Calculated properties

1. CeRhGa3 (space group Cmcm, #63): DFT (r2SCAN) density ρ 7.91 g/cm3, energy relative to competing phases -10 meV atom⁻¹, cohesive energy of the solid 4.37 eV atom⁻¹, Fermi-level density of states 0.49 per eV per atom
2. LaMgGe2 (space group I41/amd): DFT (r2SCAN) density ρ 5.59 g/cm3, energy relative to competing phases 9 meV atom⁻¹, cohesive energy of the solid 4.04 eV atom⁻¹, Fermi-level density of states 0.23 per eV per atom
3. Sr5B4TeO14 (space group P4/mnc, #128): DFT (r2SCAN) density ρ 4.57 g/cm3, energy relative to competing phases -3 meV atom⁻¹, cohesive energy of the solid 5.93 eV atom⁻¹
4. Si8Te7S (space group P-1, #2): r²SCAN+D4 density ρ 4.57 g/cm3, energy relative to competing phases 374 meV atom⁻¹